Computed values

Ge(100)-(2×1):H with one H per dimer atom, etch step (*Ge)2(*GeH)Ge• + PF5(g) → (*Ge)2(*GeH)GeF + PF4(g) (the dangling bond taking F from PF5), 1.28 nm² surface cell by r2SCAN+rVV10 (remark: its k-points omit Γ, so the gap may be too wide) => highest occupied level of the slab (before the step, relative to vacuum) -4.93 eV, lowest unoccupied level of the slab (before the step, relative to vacuum) -4.18 eV